Simulation summary

According to r2SCAN with HSE06 band edges, a Ge_{Mg} center in chalcopyrite MgGeAs₂ (growth conditions most conducive to defect formation) has a defect formation energy of the +2 charge state for EF at the valence band edge of -0.29 eV, a defect formation energy of the +1 charge state for EF at the valence band edge of 0.47 eV, a defect formation energy of the 0 charge state for EF at the valence band edge of 1.48 eV, a defect formation energy of the -1 charge state for EF at the valence band edge of 3.29 eV, a defect formation energy of the -2 charge state for EF at the valence band edge of 4.89 eV and a defect formation energy of the -3 charge state for EF at the valence band edge of 6.80 eV.

At the r2SCAN+rVV10 with HSE06 band edges level, Sn on Ba's site in Ba3SnTeS4 in Cmcm (site 4c at 0 0.05 0.25, in the growth that favours it most) (remark: further charges may be stable; From another starting structure this defect rearranged the whole cell, so a lower form exists, its energies are upper limits, and its levels may be wrong) shows a defect formation energy of the +2 charge state for EF at the valence band edge of 0.15 eV, a defect formation energy of the +1 charge state for EF at the valence band edge of 0.25 eV and a defect formation energy of the 0 charge state for EF at the valence band edge of 0.64 eV.